Within transition-state theory on r2SCAN+rVV10 (no better than guessing on published processes), the initial uptake of tricarbonyl(trimethylenemethane)ruthenium after the inhibitor (dimethylamino)trimethylsilane (100 Pa; a full layer wherever it stays) on amorphous MoO3 with 4.1 OH per nm² (a model of molybdenum's native oxide) versus amorphous SiO2 with 4.1 OH per nm² (precursor at 10 Pa) (remark: this method missed its lab check on sticking probabilities; first steps on ideal surfaces, not a film's selectivity; one patch of a glass that a learned potential made; the limits are for a further step that takes 1 s or no time; the reference surface relaxed to a lower form; the slab has a lower form; this approach missed its lab check on selectivity; uptake on SiO2 is rough; uptake on oxidised Mo is rough) is found to have a lower limit of log10 of the uptake rate on oxidised Mo over that on SiO2 (150 °C) of 16.3 and a upper limit of log10 of the uptake rate on oxidised Mo over that on SiO2 (150 °C) of 19.9.